First-principles data

We ran DFT-r2SCAN on Ga3Ir4La2Ni (P-4m2) and found that its plasma frequency is 2.89 eV, its rms Fermi velocity is 3.24 ×10⁵ m/s, its resistivity times mean free path is 20.9 ×10⁻¹⁶ Ω m², its lowest plasma frequency is 1.70 eV, its highest plasma frequency is 3.34 eV and its resistivity times mean free path along best axis is 16.0 ×10⁻¹⁶ Ω m².
We ran DFT-r2SCAN on Ge3Sr2Zn6 (P-62m) and found that its plasma frequency is 2.94 eV, its rms Fermi velocity is 5.94 ×10⁵ m/s, its resistivity times mean free path is 35.1 ×10⁻¹⁶ Ω m², its lowest plasma frequency is 2.01 eV, its highest plasma frequency is 4.23 eV and its resistivity times mean free path along best axis is 17.5 ×10⁻¹⁶ Ω m².
We ran DFT-r2SCAN on AgPd2Y3 (P4/mmm) and found that its plasma frequency is 5.27 eV, its rms Fermi velocity is 6.17 ×10⁵ m/s, its resistivity times mean free path is 11.3 ×10⁻¹⁶ Ω m², its lowest plasma frequency is 4.59 eV, its highest plasma frequency is 5.58 eV and its resistivity times mean free path along best axis is 10.3 ×10⁻¹⁶ Ω m².
We ran DFT-r2SCAN on MoMn3Ga2C2 (P3m1) and found that its plasma frequency is 2.32 eV, its rms Fermi velocity is 2.30 ×10⁵ m/s, its resistivity times mean free path is 25.9 ×10⁻¹⁶ Ω m², its lowest plasma frequency is 1.22 eV, its highest plasma frequency is 2.70 eV and its resistivity times mean free path along best axis is 19.9 ×10⁻¹⁶ Ω m².
When Al2Pd9Y (P4/mmm) is calculated with DFT-r2SCAN, the plasma frequency is 3.80 eV, the rms Fermi velocity is 3.60 ×10⁵ m/s, the resistivity times mean free path is 14.8 ×10⁻¹⁶ Ω m², the lowest plasma frequency is 3.14 eV, the highest plasma frequency is 4.09 eV and the resistivity times mean free path along best axis is 13.5 ×10⁻¹⁶ Ω m².
When FePSr (P4/nmm) is calculated with r²SCAN+rVV10, the plasma frequency is 1.95 eV, the rms Fermi velocity is 2.65 ×10⁵ m/s, the resistivity times mean free path is 37.2 ×10⁻¹⁶ Ω m², the lowest plasma frequency is 1.80 eV, the highest plasma frequency is 2.02 eV and the resistivity times mean free path along best axis is 35.5 ×10⁻¹⁶ Ω m².
We ran r²SCAN+U+rVV10 on ZnNi2O3(O2) (Pmmn) and found that its plasma frequency is 1.90 eV, its rms Fermi velocity is 3.68 ×10⁵ m/s, its resistivity times mean free path is 51.7 ×10⁻¹⁶ Ω m², its lowest plasma frequency is 0.03 eV, its highest plasma frequency is 3.05 eV and its resistivity times mean free path along best axis is 20.4 ×10⁻¹⁶ Ω m².
When NSn2Ti6 (P-3m1) is calculated with DFT-r2SCAN, the plasma frequency is 1.64 eV, the rms Fermi velocity is 1.60 ×10⁵ m/s, the resistivity times mean free path is 31.9 ×10⁻¹⁶ Ω m², the lowest plasma frequency is 1.28 eV, the highest plasma frequency is 2.18 eV and the resistivity times mean free path along best axis is 19.2 ×10⁻¹⁶ Ω m².
We ran r²SCAN+rVV10 on STeY (Immm) and found that its plasma frequency is 4.36 eV, its rms Fermi velocity is 12.1 ×10⁵ m/s, its resistivity times mean free path is 36.8 ×10⁻¹⁶ Ω m², its lowest plasma frequency is 0.22 eV, its highest plasma frequency is 7.25 eV and its resistivity times mean free path along best axis is 15.2 ×10⁻¹⁶ Ω m².
We ran DFT-r2SCAN on NiPt (Pmmm) and found that its plasma frequency is 5.20 eV, its rms Fermi velocity is 3.50 ×10⁵ m/s, its resistivity times mean free path is 8.06 ×10⁻¹⁶ Ω m², its lowest plasma frequency is 4.81 eV, its highest plasma frequency is 5.59 eV and its resistivity times mean free path along best axis is 7.23 ×10⁻¹⁶ Ω m².
We ran DFT-r2SCAN on WMo3 (P4/mmm) and found that its plasma frequency is 7.41 eV, its rms Fermi velocity is 7.99 ×10⁵ m/s, its resistivity times mean free path is 7.62 ×10⁻¹⁶ Ω m², its lowest plasma frequency is 7.29 eV, its highest plasma frequency is 7.47 eV and its resistivity times mean free path along best axis is 7.59 ×10⁻¹⁶ Ω m².
We ran DFT-r2SCAN on TaWZn4 (F-43m) and found that its plasma frequency is 3.55 eV, its rms Fermi velocity is 4.52 ×10⁵ m/s and its resistivity times mean free path is 19.0 ×10⁻¹⁶ Ω m².
We ran DFT-r2SCAN on Al5La3 (Cmcm) and found that its plasma frequency is 2.07 eV, its rms Fermi velocity is 2.56 ×10⁵ m/s, its resistivity times mean free path is 31.9 ×10⁻¹⁶ Ω m², its lowest plasma frequency is 1.82 eV, its highest plasma frequency is 2.23 eV and its resistivity times mean free path along best axis is 27.2 ×10⁻¹⁶ Ω m².
When La2ScGa (P21/m) is calculated with DFT-r2SCAN, the plasma frequency is 1.87 eV, the rms Fermi velocity is 2.33 ×10⁵ m/s, the resistivity times mean free path is 36.1 ×10⁻¹⁶ Ω m², the lowest plasma frequency is 1.42 eV, the highest plasma frequency is 2.08 eV and the resistivity times mean free path along best axis is 30.1 ×10⁻¹⁶ Ω m².
We ran DFT-r2SCAN on dimanganese arsenide (Pm) and found that its plasma frequency is 1.60 eV, its rms Fermi velocity is 1.72 ×10⁵ m/s, its resistivity times mean free path is 36.0 ×10⁻¹⁶ Ω m², its lowest plasma frequency is 1.04 eV, its highest plasma frequency is 2.09 eV and its resistivity times mean free path along best axis is 21.8 ×10⁻¹⁶ Ω m².
We ran DFT-r2SCAN on AgRh2Y4 (R-3m) and found that its plasma frequency is 4.13 eV, its rms Fermi velocity is 4.83 ×10⁵ m/s, its resistivity times mean free path is 14.5 ×10⁻¹⁶ Ω m², its lowest plasma frequency is 3.96 eV, its highest plasma frequency is 4.21 eV and its resistivity times mean free path along best axis is 14.1 ×10⁻¹⁶ Ω m².